Calculated properties

compound & system & functional & remark & result \\
\hline
In at the Ru(0001)/O-terminated α-quartz SiO$_2$(0001) coincidence interface & area per solute 0.82 nm², supercell with 13:4 surface cells, rotation angle 13.9°, in-plane strains in SiO$_2$ of -0.9% and -0.9% & RPBE & the same calculation in r2SCAN missed its lab check; an idealized interface, with no sites tried inside the SiO2; the fracture surfaces are metastable; the bare oxygen-rich face may have a lower form & Rice-Wang change in the work of separation per solute atom (negative if embrittling) (solute on the Ru fracture surface) -0.81 eV \\
Bi-doped Σ3 (112)[1$\bar{1}$0] symmetric tilt grain boundary in bcc Mo & A = 0.73 nm² per solute & r2SCAN & only its sign was checked against measurements & Rice-Wang change in the work of separation per solute atom (negative if embrittling) (solute left where the cleavage finds it) -3.99 eV; change in the work of separation per area (solute left where the cleavage finds it) -0.88 J/m² \\
Ru substituting for W at the coincidence interface of tetragonal WSi$_2$(110) with Ta-terminated WC-type TaN(0001) & area per solute 0.71 nm², supercell with 4:9 surface cells, rotation angle 0.2°, in-plane strains in TaN of 3.1% and 2.3% & r2SCAN & this method missed its lab check; an idealized interface, with no sites tried inside the TaN; the host has moments that may be an artifact; the conductor would break within itself first & Rice-Wang change in the work of separation per solute atom (negative if embrittling) (solute on the WSi2 fracture surface) -0.59 eV; change in the work of separation per area (solute on the WSi2 fracture surface) -0.13 J/m² \\